DFT results

Crystal & Case & Method & Remark & Result \\
\hline
Ti-site co-substituted SrTiO$_3$ perovskite (1 Zn + 2 Ta, 8-f.u. cell) & most stable configuration found, fully relaxed, P1 symmetry, pseudocubic a ≤ b ≤ c & PBEsol on r2SCAN+rVV10 geometries & not checked against measurements; its symmetry isn't settled & avg. Ta Born effective charge (BEC, aa component) 7.96 e; mean Born charge of tantalum in the b direction 7.95 e; mean Z*$_{cc}$(Ta) 7.06 e; avg. Zn Born effective charge (BEC, aa component) 2.88 e; mean Born charge of zinc in the b direction 2.88 e; mean Z*$_{cc}$(Zn) 2.76 e \\
defective SrHfO$_3$ in the perovskite structure with 1 Sr vacancy and 2 Hf-site Ta per 8 f.u. & most stable configuration found, fully relaxed, P1 symmetry, pseudocubic a ≤ b ≤ c & PBEsol on r2SCAN+rVV10 geometries & not checked against measurements & avg. Ta Born effective charge (BEC, aa component) 7.12 e; mean Born charge of tantalum in the b direction 7.04 e; mean Z*$_{cc}$(Ta) 7.10 e; avg. O Born effective charge (BEC, aa component) -2.80 e; mean Born charge of oxygen in the b direction -2.79 e; mean Z*$_{cc}$(O) -2.84 e \\
Ti-site co-substituted SrTiO$_3$ perovskite (1 Mg + 2 Ta, 8-f.u. cell) & most stable configuration found, fully relaxed, P1 symmetry, pseudocubic a ≤ b ≤ c & PBEsol on r2SCAN+rVV10 geometries & not checked against measurements; its symmetry isn't settled & avg. Ta Born effective charge (BEC, aa component) 6.84 e; mean Born charge of tantalum in the b direction 6.83 e; mean Z*$_{cc}$(Ta) 7.82 e; avg. Ti Born effective charge (BEC, aa component) 6.98 e; mean Born charge of titanium in the b direction 6.98 e; mean Z*$_{cc}$(Ti) 6.23 e \\
Ti-site co-substituted SrTiO$_3$ perovskite (1 In + 1 Ta, 8-f.u. cell) & most stable configuration found, fully relaxed, P1 symmetry, pseudocubic a ≤ b ≤ c & PBEsol on r2SCAN+rVV10 geometries & not checked against measurements; functionals give different space groups & avg. Ta Born effective charge (BEC, aa component) 7.95 e; mean Born charge of tantalum in the b direction 7.96 e; mean Z*$_{cc}$(Ta) 6.40 e; avg. In Born effective charge (BEC, aa component) 4.11 e; mean Born charge of indium in the b direction 4.11 e; mean Z*$_{cc}$(In) 3.96 e \\
rutile TiO2 with 1 Nd for Ti and 1 Ta for Ti in 8 formula units & lowest arrangement found, stress-free, space group P1, the ideal rutile cell's axes a ≤ b & PBEsol on r2SCAN+rVV10 geometries & not checked against measurements; functionals give different forms of the rutile cell & avg. Ta Born effective charge (BEC, aa component) 6.79 e; mean Born charge of tantalum in the b direction 7.14 e; mean Z*$_{cc}$(Ta) 8.53 e; avg. O Born effective charge (BEC, aa component) -2.74 e; mean Born charge of oxygen in the b direction -2.73 e; mean Z*$_{cc}$(O) -3.33 e \\
anatase TiO2 with 1 Be for Ti and 2 Ta for Ti in 8 formula units & lowest arrangement found, stress-free, space group P1, the ideal anatase cell's axes a ≤ b & PBEsol on r2SCAN+rVV10 geometries & not checked against measurements & avg. Ta Born effective charge (BEC, aa component) 6.26 e; mean Born charge of tantalum in the b direction 6.79 e; mean Z*$_{cc}$(Ta) 6.79 e; avg. Ti Born effective charge (BEC, aa component) 6.39 e; mean Born charge of titanium in the b direction 6.55 e; mean Z*$_{cc}$(Ti) 5.27 e \\
rutile TiO$_2$ codoped with 1 Sc_Ti and 1 Ta_Ti per 8 f.u. & most stable ordering identified (Cm), optimized at zero stress, undistorted rutile axes labeled so that a ≤ b & PBEsol on r2SCAN+rVV10 geometries & not checked against measurements; functionals give different space groups & avg. Ta Born effective charge (BEC, aa component) 7.27 e; mean Born charge of tantalum in the b direction 7.27 e; mean Z*$_{cc}$(Ta) 8.66 e; avg. O Born effective charge (BEC, aa component) -2.99 e; mean Born charge of oxygen in the b direction -2.99 e; mean Z*$_{cc}$(O) -3.54 e \\
anatase TiO$_2$ co-doped with 1 Ca and 2 Ta on Ti sites per 16 formula units & most stable of the configurations tested, unstressed, P1 space group, axes in the ideal anatase setting with a ≤ b & PBEsol on r2SCAN+rVV10 geometries & not checked against measurements & avg. Ta Born effective charge (BEC, aa component) 7.83 e; mean Born charge of tantalum in the b direction 6.45 e; mean Z*$_{cc}$(Ta) 6.61 e; avg. O Born effective charge (BEC, aa component) -3.14 e; mean Born charge of oxygen in the b direction -3.10 e; mean Z*$_{cc}$(O) -2.74 e \\
anatase TiO$_2$ co-doped with 3 Ga and 3 Ta on Ti sites per 8 formula units & single stress-free SQS cell, P1, axes as in undistorted anatase, a ≤ b & PBEsol on r2SCAN+rVV10 geometries & not checked against measurements & avg. Ta Born effective charge (BEC, aa component) 6.52 e; mean Born charge of tantalum in the b direction 7.23 e; mean Z*$_{cc}$(Ta) 5.94 e; avg. Ti Born effective charge (BEC, aa component) 5.86 e; mean Born charge of titanium in the b direction 6.87 e; mean Z*$_{cc}$(Ti) 4.77 e \\